Q: What does derived from G₀W₀@HSE06 give for beta-CN<sub>2</sub>Sr (No. 166) (start: HSE06)?
A: The band gap increase from HSE06 to G0W0 is 1.45 eV.

Q: What does DFT-PBE give for KSnF5 (Cmcm)?
A: The computed lowest direct bandgap is 4.45 eV.

Task: estimate the r2SCAN+rVV10 result for AsBa<sub>3</sub>I<sub>3</sub> (No. 198).
Answer: crystal density 5.32 g/cc, E<sub>compound</sub> − E<sub>competing</sub> phases 62 meV per atom and cohesive energy (E<sub>coh</sub>) 3.85 eV atom⁻¹

Task: estimate the r2SCAN+U result for F<sub>6</sub>FeLi<sub>3</sub> (No. 14).
Answer: cell volume per atom 9.8 Å³/atom

Task: estimate the DFT-HSE06 result for CsTiO2 (I-4).
Answer: HSE06 band gap 1.23 eV

Q: What does DFT-r2SCAN give for L12 PbPt<sub>3</sub>?
A: The crystal density is 19.19 g/cc, the E<sub>compound</sub> − E<sub>competing</sub> phases is 36 meV per atom, the cohesive energy (E<sub>coh</sub>) is 5.08 eV atom⁻¹ and the electronic DOS g(E<sub>F</sub>) is 0.29 per eV per atom.

Q: What does DFT-r2SCAN give for P<sub>2</sub>Pd (No. 15)?
A: The cell volume per atom is 17.0 Å³/atom.

Q: What does DFT-r2SCAN give for CuTa<sub>2</sub>V<sub>3</sub> (No. 194)?
A: The enthalpy of formation is -0.04 eV atom⁻¹.

Q: What does r2SCAN+rVV10 give for Br<sub>2</sub>I<sub>3</sub>Ta (No. 2)?
A: The net spin moment is 0.00 μB/atom.

Q: What does r2SCAN+U give for CaCoO3 (P21/c)?
A: The crystal density is 4.56 g/cc and the E<sub>compound</sub> − E<sub>competing</sub> phases is 82 meV per atom.

Task: estimate the BEEF-vdW result for RbCa(OH)3 (P1) (compare: mixture).
Answer: BEEF-vdW formation energy -1.654 eV atom⁻¹, BEEF-vdW ensemble standard deviation of the formation energy 0.163 eV atom⁻¹, spread of ΔE = E − E(competing-phase mixture) 3 meV per atom and ensemble fraction with E < E(competing-phase mixture) 0.0 %

Task: estimate the DFT-r2SCAN result for LaNaSe<sub>2</sub> (No. 166).
Answer: crystal density 4.66 g/cc and E<sub>compound</sub> − E<sub>competing</sub> phases -61 meV per atom